First-principles data

crystal; case; functional; remark; transition-state energy (relative to the separated reactants) [eV]; activation barrier (from the adsorbed state) [eV]; shift of the transition-state energy by the inhibitor (inhibited less uninhibited surface, each at its best site) [eV]
aminated m-HfO2(001) (3.8 μ-NH2 and 3.8 μ-OH per nm²); "reaction N-H* + MoO2Cl2 → N-MoO2Cl* + HCl at a full inhibitor layer of aniline (bound by aniline + NH2* → C6H6N* + NH3; 3.8 per nm²), less one molecule per cell,, 1.06 nm² cell"; r²SCAN+rVV10; "not checked against measurements; an unconfirmed saddle; the slab has a lower form"; -0.69; 0.89; 0.16